Q: What does SevenNet-l3i5 (machine-learned potential) give for Lu2GaAlO6 (R3, #146) (remark: without LO-TO splitting)?
A: The highest-frequency Γ mode without LO–TO splitting is 645 1/cm.

Task: estimate the PBEsol result for Ta3Mo3C4 (P3m1).
Answer: DOS near EF (about ±0.4 eV) 0.471 states/eV per atom

Task: estimate the PBE+SOC result for a sheet of Ge3S5Te (on the lattice of Hf3S5Te).
Answer: calculated band gap Eg 0.00 eV

Task: estimate the PBE result for Na3As-type trirubidium arsenide (P63/mmc, #194) (biaxially strained by +1% in the (0001) plane).
Answer: strain perpendicular to the (0001) plane -0.320 %

Q: What does PBEsol give for Cu6SnMoS8 (Pm, #6) (biaxially strained by -1% in the (001) plane)?
A: The distance from Sn to its farthest first-shell neighbor is 2.423 Å and the strain perpendicular to the (001) plane is 1.168 %.

Task: estimate the GW (G0W0 from PBE) result for SnO2 (stannic oxide) (P42/nmc, #137).
Answer: calculated minimum vertical band gap 1.530 eV
In experiments on SnO2 (P42/mnm), the band gap is 3.5 eV (n-type electrode).

Task: estimate the SevenNet-l3i5 (machine-learned potential) result for Mg2Cd2S3Se (P3m1).
Answer: bulk elastic modulus 50 GPa

Q: What does r2SCAN give for BaSrZr2O6 (Imm2, #44) (under 16 GPa pressure)?
A: The V/N is 13.3 Å³ per atom.